Compound  Symmetry  Theory  Remark  Result
Rb₃Tb₂DyO₆  C2/m, #12  r2SCAN shifted to the HSE06 gap  4f levels left out  onset of direct absorption at 1 per μm 5.20 eV; theoretical onset above band gap 0.15 eV; onset of direct absorption at 10 per μm 5.51 eV; direct absorption at 589 nm 0.00 per μm; efficiency of an ideal solar cell 0.5 μm thick by direct absorption 0.0 %
BaPdP  P2₁3, #198  r2SCAN meta-GGA  -  interband ε2 (3 eV) 10; interband ε2 (5 eV) 5.6
K3PaSn2O6  P-3m1  r2SCAN meta-GGA  -  distance to the next valence band 0.97 eV
AgPS₃  C2/m, #12  r2SCAN meta-GGA  -  shear modulus 8.0 GPa; Young's modulus 20.8 GPa; Poisson ratio 0.29; density 3.51 g/cm³; hydrostatic bulk modulus 13.7 GPa; universal anisotropy index 2.6
CsYbCoS₃  Cmcm, #63  r2SCAN+rVV10  -  log moment slope with log volume 0.13; hydrostatic bulk modulus 31.9 GPa
TiNiSi-type LaPtSn  Pnma, #62  r2SCAN meta-GGA  -  electrons per atom (filled shells, Sn 5s) 1.4; band centre from the Fermi level (filled shells, Sn 5s) -7.59 eV; electrons per atom (filled shells, Sn 5p) 2.8; band centre from the Fermi level (filled shells, Sn 5p) -2.64 eV
TiVMo₂  P4/mmm, #123  r2SCAN meta-GGA  -  formation energy -0.06 eV per atom
RbNaTcBr₆  P3̄1c, #163  r2SCAN+rVV10  -  largest spin moment within a sphere 2.21 μB
C₁₈H₂₀Ag₂N₈  P1̄, #2  r2SCAN+rVV10  -  mean electron effective mass 4.20 electron masses
BaRh₂BiSb  P2₁/m, #11  r2SCAN meta-GGA  -  colour CIELAB (L*) 75; colour CIELAB (a*) -1; colour CIELAB (b*) 13; colour CIELAB (C*) 13
CeCuAsH  P-3m1  r2SCAN meta-GGA  -  volume 16.3 Å³ per atom
Ca₂Rh₃IrSn₄  P4̄m2, #115  r2SCAN meta-GGA  -  unscreened plasma energy of free electrons 3.78 eV; least unscreened plasma energy over polarisations 2.65 eV; lowest plasmon 13.77 eV; plasmonic quality −ε1/ε2 at 633 nm 0.58; sunlight absorbed by an opaque piece 38 %; daylight through a 10 nm film 36 %